gaseous TeCl(OMe) (name: chloro(methoxo)tellurium) was studied in G0W0@ωB97X-D3(BJ)//ωB97X-D3(BJ), where its electron binding energy of occupied level 1, numbered downward from the highest with degenerate levels taken together equals 8.4 eV.